Simulation summary

At the HSE06 hybrid DFT level, Cl6 Cs1 Sn1 Y1 (P312) (under biaxial strain of -1.5% in the (0001) plane) shows a calculated Eg^dir of 4.949 eV.

According to DFT (PBEsol), Cs2SrPb2Se4 (C2/m) has an electron effective mass of 0.34 m_0.